Computed values

crystal; space group; theory; result
Al4PSb3; Cmmm; GGA-PBEsol; average DOS within approximately ±0.2 eV of the Fermi level 0.489 states/eV per atom
trigonal LaLuAl2O6; #164; r²SCAN; ΔE_f -3.39 eV per atom